First-principles data

Crystal	Symmetry	Theory	Result
Ag4CoF7	P-1	r2SCAN+U	mh* (5° from a) 2.7 m0; hole effective mass mh* at 12° from [010] 8.2 m0; effective mass of holes at 12° to the ab-plane normal 9.9 m0
Fe2TiO4	C2/c	r2SCAN+U	effective mass of holes at an angle of 2° to [101] 4.0 m0; b-axis hole mass mh,b 6.9 m0
CaB2S4	P21/c	r2SCAN meta-GGA	effective mass of holes at 6° to the c-axis 0.81 m0; b-axis hole mass mh,b 6.5 m0; hole effective mass mh* at 6° from the (100) normal 6.9 m0
Li2CeCl6	P-31c	r2SCAN+rVV10	hole eff. mass (ab plane) 15 m0; hole effective mass along the c axis 1.8 m0
Cs2SnI5Cl	I4mm	r2SCAN+rVV10	hole eff. mass (ab plane) 0.69 m0; hole effective mass along the c axis 21 m0
Cd2PtO4	Pbam	r2SCAN meta-GGA	mh* (∥ a) 1.1 m0; b-axis hole mass mh,b 1.2 m0; hole effective mass along the c axis 1.6 m0
RbGaO2	I-42d	r2SCAN meta-GGA	hole eff. mass (ab plane) 5.1 m0; hole effective mass along the c axis 4.7 m0
BaAl2Te4	P4/nbm	r2SCAN+rVV10	hole eff. mass (ab plane) 0.86 m0; hole effective mass along the c axis 0.73 m0